Computed values

Within HSE, an O vacancy with added 2 H near the interface of SiO2 on Si(001) (model 2) (0.2 Å into the amorphous SiO2 from interface 1) (remark: one site in one model; not checked against measurements) is found to have a binding energy (positive if bound) relative to 2 separate atoms of interstitial H 5.3 Å into the amorphous SiO2 (Fermi level at the VBM of Si) of 2.89 eV, a binding energy (positive if bound) relative to 2 separate atoms of interstitial H 5.3 Å into the amorphous SiO2 (Fermi level at mid-gap of Si) of 4.01 eV and a binding energy (positive if bound) relative to 2 separate atoms of interstitial H 5.3 Å into the amorphous SiO2 (Fermi level at the CBM of Si) of 4.27 eV.